HSE run on Cu₂CdSiS₄ (space group Pc, monoclinic), on the lattice of Cu2ZnSiS4 finished: computed energy band gap = 2.80 eV [experimental value: unstrained Cu2CdSiS4 (orthorhombic, Pmn21): band gap = 2.45 eV]
SevenNet-l3i5+D3(BJ) (machine-learned potential) run on Al₄CO₄ (space group I4̄, tetragonal) finished: elastic stiffness constant C44 = 85.81 GPa, Poisson's ratio (Hill) = 0.303, longitudinal wave velocity of the polycrystalline aggregate = 8.321 km s⁻¹, transverse wave speed cT in a polycrystalline solid = 4.423 km s⁻¹, Debye temperature (elastic) = 646.0 K
HISS run on Mg₂Sn₂P₃As (space group C2, monoclinic), +2.25% biaxial strain in the (001) plane, other dimensions held (remark: without LO-TO splitting) finished: ω_max(Γ) = 347 cm⁻¹
AM05 run on ZrVAg (space group P4/nmm, tetragonal), at 5 GPa finished: density of states within about 0.2 eV of the Fermi energy = 0.774 states/eV per atom